Simulation summary

TlScF4 (space group I4/mcm) by hybrid DFT (HSE06) -> calculated band gap E_g 5.64 eV
monoclinic KHSO4 (space group P2_1/c) by r2SCAN+rVV10 -> calculated direct gap E_g^dir 6.41 eV
trigonal HfIr2Si2 (space group P-3m1) by DFT (r2SCAN) -> net magnetization 0.00 μB/atom
monoclinic Li2NiCoO4 (space group C2/m) by r2SCAN+U -> maximum local magnetic moment 1.57 Bohr magnetons, J_s 0.00 T, FM stabilisation energy against the most favourable competing order -16 meV per magnetic atom